We ran PET-OMAD-S (machine-learned potential) on ZnTi<sub>2</sub>Ge<sub>3</sub> [Amm2] ((100) biaxial strain, ε = +2%) (remark: without LO-TO splitting) and found that its highest zone-center phonon is 301 cm⁻¹.

We ran r²SCAN on LaScAl2 [P4/mmm] (remark: without LO-TO splitting) and found that its highest zone-center phonon is 258 cm⁻¹.

When PtPdTi<sub>6</sub> [Pm-3] ((110) biaxial strain, ε = +0.75%) is calculated with PET-OMat-S (machine-learned potential) (remark: without LO-TO splitting), the highest zone-center phonon is 315 cm⁻¹.

When Pd<sub>2</sub>Nb [Immm] ((100) biaxial strain, ε = -3%) is calculated with HSE (remark: without LO-TO splitting), the highest zone-center phonon is 225 cm⁻¹.

We ran r2SCAN+rVV10 on TlAgS [P4/nmm] (remark: without LO-TO splitting) and found that its highest zone-center phonon is 235 cm⁻¹.

When Y3ZrO [Pm-3m] is calculated with GGA-PBEsol (remark: without LO-TO splitting), the highest zone-center phonon is 327 cm⁻¹.

We ran MACE-MPA-0 (machine-learned potential) on IrCaGe<sub>2</sub> [R-3m] (with the lattice vectors of SrIrGe<sub>2</sub>) (remark: without LO-TO splitting) and found that its highest zone-center phonon is 161 cm⁻¹.

When ordered Ga<sub>0.4</sub>Al<sub>0.6</sub>P<sub>0.8</sub>As<sub>0.2</sub> [Imm2] (4 GPa) is calculated with PET-OMAD-S (machine-learned potential) (remark: without LO-TO splitting), the highest zone-center phonon is 476 cm⁻¹.

We ran r²SCAN on HgBe4S5 [I-4m2] (-3% uniaxial strain along [110], other dimensions held) (remark: without LO-TO splitting) and found that its highest zone-center phonon is 660 cm⁻¹.

When rutile-type ruthenium(IV) oxide ((001) biaxial strain, ε = -1.5%) is calculated with PET-OMat-S (machine-learned potential) (remark: without LO-TO splitting), the highest zone-center phonon is 716 cm⁻¹. When unstrained RuO2 (rutile, P42/mnm) is measured, the highest zone-centre phonon is 716 cm⁻¹ (single crystal, B2g, highest of Raman-active modes only, Raman scattering).

We ran GGA-PBEsol on Pt<sub>2</sub>ZrLaGe<sub>2</sub> [P-3m1] (remark: without LO-TO splitting) and found that its highest zone-center phonon is 220 cm⁻¹.

We ran PET-MAD-S 1.6+D3(BJ) (machine-learned potential) on MoZnN<sub>2</sub> [P6<sub>3</sub>/mmc] (+1.5% biaxial strain parallel to (10-10), zero out-of-plane strain) (remark: without LO-TO splitting) and found that its highest zone-center phonon is 737 cm⁻¹.

When Sn<sub>2</sub>Ca [P-3m1] ([11-20] axis strained uniaxially by +1.5%) is calculated with PET-OMat-S (machine-learned potential) (remark: without LO-TO splitting), the highest zone-center phonon is 149 cm⁻¹.

When Zn<sub>3</sub>AuNi<sub>2</sub> [P4/mmm] is calculated with r²SCAN (remark: without LO-TO splitting), the highest zone-center phonon is 249 cm⁻¹.

We ran GGA-PBEsol on Sc2B3N5 [Imm2] (remark: without LO-TO splitting) and found that its highest zone-center phonon is 1099 cm⁻¹.

When Sn<sub>2</sub>Rh [Fm-3m] ((001) biaxial strain, ε = -1%) is calculated with HSE (remark: without LO-TO splitting), the highest zone-center phonon is 171 cm⁻¹.